Within r2SCAN, the Ta–vacancy pair moving on the Rh sublattice in face-centered cubic Rh (path: the lowest for long-range travel) is found to have a diffusion barrier of 1.90 eV.
Within harmonic transition-state theory on RPBE//rev-vdW-DF2, the reaction Ru(acac)3* → Ru(CH3C(O)CHC(CH2)O)(acac)2* + H* on Ru(0001) precovered with 12.6 Si per nm² (1.59 nm² cell, acac: acetylacetonate) (remark: the surface itself rearranges; an adsorbed state may be short-lived; the layer has a lower arrangement that the search missed; the barrier may be far too high, as the path may not begin at the reactant's lowest pose; the layer rearranges into a lower form than its reference; the search may have missed a lower arrangement of the layer; only an estimate, as no saddle converged; may be too fast, as any rise to the separated fragments isn't counted; the reactant is unbound in this method, so this means little) is found to have a log10 of the forward rate constant in s⁻¹ at 200 °C of -3.2, a log10 of the forward rate constant in s⁻¹ at 300 °C of -0.7 and a log10 of the forward rate constant in s⁻¹ at 400 °C of 1.0.
Bis(ethylcyclopentadienyl)ruthenium adsorbed on a full inhibitor layer of HCOOH (bound by HCOOH + NH2* → CHO2* + NH3; 4.3 per nm²) on amorphous Si3N4 with 4.3 NH2 and 4.3 NH per nm² (1.16 nm² cell, gas at 10 Pa) was studied in transition-state theory on r2SCAN+rVV10 (remark: not checked against measurements; one patch of a glass that a learned potential made; the slab has a lower form; with estimated vibrations), where its base-10 logarithm of the equilibrium fractional coverage of the intact adsorbate at 250 °C, without reactions equals -4.6.
A Gd-on-Ge substitution in cristobalite-like germanium diselenide in I-42d, #122 was studied in HSE06 (remark: the host's gap may be too narrow; not checked against measurements; 4f levels left out), where its ε(−1/+1) − E_v equals 0.70 eV and its E_c − ε(−1/+1) equals 1.78 eV.
tetragonal (P42/nmc) HfO2 with Ti on 12.5% of the cation sites (stress-free, one quasi-random Hf28Ti4O64 cell) was studied in r2SCAN+rVV10 (remark: the tetragonal cell is distorted, and is tetragonal only on average; the cell is held, and may deform if free; the atoms moved further after the cell was relaxed, which leaves some stress), where its average Z*_Born(Ti) equals 5.24 e, its average Z*_Born(Hf) equals 5.29 e and its average Z*_Born(O) equals -2.64 e.
Within PBE0-D3(BJ) on r2SCAN+rVV10 geometries, the reaction Ti-O + HF → Ti-F + H-O of one molecule with one Ti-O bond in TiO2 with an amorphous structure (single typical site: bond length 1.92 Å, Ti under attack with 6 O neighbors, departing O with 3 Ti neighbors and angles to the bond of 97° and 155°) (remark: a learned potential made the glass) is found to have a calculated E_g (Γ point, unreacted cell without the molecule) of 4.96 eV.
an isolated In atom dissolved in a-SiO2 (OH:Si = 1:6) (charge q = +3, E_F − E_VBM = E_g/2, mean of the per-cell minimum-energy sites) was studied in PBEsol on r2SCAN geometries (remark: not checked against measurements; the glass is a bond-switching model; the glass settled further in some cells), where its dissolution energy relative to bulk In equals 5.87 eV and its solution energy relative to a free In atom equals 3.15 eV.
Within r2SCAN+rVV10, one Ar atom on free-standing monolayer h-BN with a six-atom hole (one ring) whose 6 rim atoms each carry one H (remark: r2SCAN+rVV10 missed its lab check on the few such cases measured) is found to have a potential energy at the permeation saddle point relative to infinite gas–sheet separation of 1.65 eV, an E_ad at the equilibrium physisorption distance (negative means bound) of -0.110 eV and a permeation barrier from the physisorbed state of 1.76 eV.
the breaking of the Si-O bond in a cluster model of SiO2, Si(OH)3-OSiH3, on reaction with NH3 in the aqueous phase (plus 3 explicit H2O, etchant conc. 1 M, proceeding associatively) was studied in ωB97M-V/C-PCM//B3LYP-D4 (remark: this method missed its lab check), where its free energy of the pre-reaction complex with respect to the isolated reactants at 25 °C equals 30.0 kJ/mol, its G(TS1) − G(separated reactants) for Si–N formation at 25 °C equals 50.8 kJ/mol, its Gibbs free energy change for forming the intermediate adduct from the separated reactants at 25 °C equals 45.0 kJ/mol, its Gibbs free energy change ΔG on going from the separated reactants to the second TS (Si–O scission) at 25 °C equals 115.0 kJ/mol and its G(product complex) − G(separated reactants) at 25 °C equals 82.8 kJ/mol.
interstitial N at the asymmetric 52.2° grain boundary (3 -4 0)/(2 -11 10) (Σ75) in fcc Cu (site ranked 82 of 90 from the most stable by a learned potential, 1.04 solute atoms per nm²) was studied in RPBE (remark: not checked against measurements), where its impurity segregation energy from the most stable site in the copper bulk (negative if the impurity is bound) equals 0.02 eV.
Within PBE0-D3(BJ), the gas-phase reaction SiH2Me2 + H2O → SiH2Me(OH) + CH4 is found to have a ΔH_rxn at 298 K of -86.8 kJ/mol and a ΔS of reaction at T = 298 K and p = 1 bar of -4 J/(mol K).
Within HSE06, a Si dangling bond (backed by three Si, a model of the Pb1 centre) with B in place of the Si near the interface of SiO2/Si(001) (0.7 Å on the silicon side of interface no. 2) (remark: one site in one model; this method missed its lab check) is found to have an isotropic B-11 hyperfine coupling constant of the atom with the largest spin density, charge state -1 of 49.4 MHz.
a short-circuited metal-insulator-metal stack (metal: Pt(111), insulator: wurtzite Al0.67Sc0.33N(0001)) (10 cation planes thick, ordered alloy with zigzag chains of the rarer cation, fcc Pt strained to fit the film, abrupt single-domain model, at the interface that the polarization points away from) was studied in r2SCAN+rVV10 (remark: not checked against measurements), where its number of contacts from film Al to electrode Pt, normalized by interface area equals 21.7 per nm², its smallest interatomic separation between film-side Al and electrode-side Pt equals 3.02 Å and its average length of interfacial contacts between Al atoms of the film and Pt atoms of the electrode equals 3.05 Å.
Within r2SCAN, an excess chlorine atom in a-Ta2N (in one cell, at the highest saddle of the easiest endless path, with nearby atoms Ta 2.34, Ta 2.38, Ta 2.46, Ta 2.48, Ta 2.57, N 2.68, Ta 2.77, Ta 2.89 Å away, without zero-point energy) (remark: not checked against measurements; a most stable site has a host atom moved to another place, and a lower one may have been missed; for H in metallic glasses such barriers are mostly above the measured ones; a learned potential made the glass) is found to have a diffusivity activation energy (E_a) of 3.86 eV.
Within B3LYP-D4/C-PCM, the fifth transition state in the aqueous cleavage of the Si-O bond of SiF3-OB(OH)3⁻ (a cluster model of borosilicate glass) by H3PO4 (3 further explicit waters, etchant at 1 mol/L, associative path; at this point: Si-O breaks) is found to have a length of the Si–O bond to the leaving group of 2.450 Å and a magnitude of the imaginary frequency ν‡ of 60 cm^-1.
polar orthorhombic (Pca21) HfO2 with Ti on 6.25% of the cation sites (uniform cation-plane-crossing switching path through Pbcm (oxygen crosses), (111) film, ε_biax = +2%, one quasirandom Hf30Ti2O64 cell) was studied in r2SCAN (remark: the same calculation in r2SCAN+rVV10 missed its lab check; real films switch at far lower fields), where its forward-switching intrinsic E_c, from the steepest gradient of the energy–polarization path equals 17.2 MV/cm and its intrinsic E_c from the steepest slope of the path (backward) equals 18.0 MV/cm.
HCl on GaN(0001), top Ga atoms three-quarters NH2-terminated and one-quarter NH3-terminated (coverage 0.95 per nm², reacted: split into Cl (unbound) and H (on N), 1 Cl-H bond opened) was studied in rev-vdW-DF2//r2SCAN+rVV10 (remark: not checked against measurements; the slab has an unscreened polarization field; other products may be lower), where its reactive adsorption energy relative to the gas-phase molecule (negative = exothermic) equals -1.07 eV.
Within rev-vdW-DF2, an ordered monolayer of the alcohol C18H38O (R-OH → RO* + ½ H2, R = octadecyl) on bare W(110) (remark: not checked against measurements; a small difference, which magnifies errors) is found to have an energy change per molecule added on taking the packing density from 3.54 to 4.04 per nm² (negative if energy is released) of -2.5 eV and an energy change per molecule added on taking the packing density from 4.04 to 4.72 per nm² (negative if energy is released) of -2.7 eV.
F_C in 4H-SiC (C_k site, net magnetic moment 1 μB when the charge is +2 and 0 μB when it is +1) was studied in DD-r2SCAN (remark: one charge is never the lowest (negative U)), where its ε(+1/+2) − E_v equals 1.18 eV and its E_c − ε(+1/+2) equals 2.33 eV.
Within B2GP-PLYP-D3(BJ)//ωB97X-D3(BJ), dissociative electron capture by gaseous FeH2 to give FeH⁻ and atomic hydrogen (remark: not checked against measurements) is found to have an E_th (thermochemical, 0 K) of 2.22 eV.
Within r2SCAN ΔSCF on r2SCAN+rVV10 geometries, a C atom (bonded to H and 2 C) of intact adsorbed hexafluoroacetylacetone (enol) on clean Si(100)-p(2×2) with buckled dimers (adsorption density 0.85 nm⁻²) (remark: not checked against measurements) is found to have an initial-state part of the C 1s shift (relative to C bonded to H and 2 C in gaseous Hhfac) of -0.13 eV.
Sn_Si–F_O in alpha-quartz SiO2 in P3221, No. 154 (charge 0, spin 1/2, about C1 symmetry, nucleus: O with 1 Si at 1.59 Å and 1 Sn at 1.93 Å, 1.93 Å from the atom with the most spin) was studied in DD-PBE0 on HSE06 geometries, where its isotropic ¹⁷O hyperfine constant A_iso equals -84.8 MHz, its uniaxial hyperfine constant b of the oxygen-17 nucleus (A∥ = a + 2b) equals -17.4 MHz, its ¹⁷O NQCC equals -5.38 MHz and its ∫(ρ↑ − ρ↓) dV over the atom's Voronoi cell equals 0.102 electrons.
Within rev-vdW-DF2 on r2SCAN+rVV10 geometries, the reaction Si-O + HF → Si-F + H-O of one molecule with one Si-O bond in amorphous Si28B6P4O75 (BPSG, 3 B : 2 P : 14 Si) (attack on the Si of an SiO4 unit at one 1.6 Å bond chosen for a low saddle point, leaving O shared by 2 Si with a bridging angle of 138°) (remark: the same calculation in r2SCAN+rVV10 missed its lab check on reaction energies; the glass is a bond-switching model) is found to have a ΔE_r with respect to the isolated gas molecule and the empty glass host (exothermic if < 0) of -0.20 eV.
Within HSE06 ΔSCF on r2SCAN+rVV10 geometries, a Ti atom (bonded to 4 Cl, and to O of the surface) of intact adsorbed TiCl4 on surface-hydroxylated m-HfO2(-111) (2.3 OH_t and 2.3 OH_br per nm²) (adsorption density 0.76 nm⁻²) (remark: its lab check passed, but had no case like this; its calibration, in a metal, may not carry over; a bond of the surface opens; less sure, as electrons probably drifted into a level that the hole pulls down; less sure for a transition metal in a compound) is found to have an E_B(Ti 2p3/2) (adsorbate-free surface E_vac = 0, calibrated to one experimental line) of 463.24 eV.
Sc single atom on suspended monolayer h-BN containing a four-atom vacancy cluster (N + 3 nearest neighbours) (as adsorbed, periodic sheet model with 68 atoms) was studied in r2SCAN+rVV10, where its HOMO energy relative to the vacuum level on the atom's side equals -5.91 eV and its E_LUMO vs. vacuum level on the side with the atom equals -5.49 eV.
Within B2GP-PLYP-D3(BJ)//ωB97X-D3(BJ), the gas-phase ion-pair formation e⁻ + PH2(NEt2) → PH2⁻ + NEt2⁺ (rearranged) + e⁻ (remark: not checked against measurements) is found to have an E_th (thermochemical, 0 K) of 6.66 eV.
Within B3LYP-D4/C-PCM with 12 explicit outer waters, [InCl3(H2O)3] dissolved in water (oct., spin mult. 1) is found to have an av. In–Cl bond distance of 2.504 Å, a mean In–O(H2O) bond length of 2.271 Å, a number of solute–H···OH₂ hydrogen bonds to the outer waters of 6 and a n_HB accepted from outer-shell waters of 6.
Within PBEsol ΔSCF on r2SCAN+rVV10 geometries, a surface Si atom (bonded to 2 Co and Si, and to F and C of the adsorbate; 0.6 Å above the adsorbate-free surface's top heavy atom) beside reacted CF2 (split into CF (on Co and Si) and F (on Si)) on CoSi2(111) (bare, Si-Co-Si termination) (adsorption density 0.91 nm⁻²) (remark: its lab check passed, but had no case like this; other products may be lower) is found to have a Si 2p3/2 binding energy (referenced to the Fermi level, calibrated to one measured line) of 100.12 eV and a Si 2p3/2 CLS relative to the substrate component of 0.54 eV.
The reaction GaCl3(CO)2* + 3 H* (on O) → Ga vacancy holding 3 H + GaCl3(CO)2(g) at a top Ga atom (originally bonded to 3 O) on clean β-Ga2O3(010) surface (cell area 1.37 nm²) was studied in ωB97M-V//r2SCAN+rVV10 (remark: not checked against measurements; a state may be metastable; the surface is metastable, as it has a lower form), where its energy to desorb the etch product equals 2.75 eV.
Within optB88-vdW//rev-vdW-DF2, the surface step CNC(CH3)NC* + O* → CNC(CH2)NC* + OH* on the (0001) face of cobalt (remark: the same calculation in rev-vdW-DF2 missed its lab check) is found to have an E_TS − E_IS, with the reactants adsorbed separately as the initial state of 1.39 eV.
the gas-phase reaction cyclo[CH(CH3)CH2CH2CH2CH2CH2] → cyclo[CH(CH3)CH2CH2CHCHCH2] + H2 was studied in optB88-vdW//PBE0-D3(BJ) (remark: not checked against measurements), where its Δ_rH(298 K) equals 105.1 kJ/mol.
Within DD-PBE0 on HSE06 geometries, Cl_O in baddeleyite (ZrO2) (charge 0, spin 1/2, on the O site with 3 Zr at a mean 2.09 Å, about C1 symmetry, nucleus: Zr with 6 O at 2.10 to 2.27 Å and 1 Cl at 2.44 Å, with the most spin) (remark: hardly checked against measurements for such a metal; the orbital term is left out, and may be large; the isotropic part lacks core polarization) is found to have an axial hyperfine parameter b of ⁹¹Zr (defined by A∥ = a + 2b) of -10.4 MHz.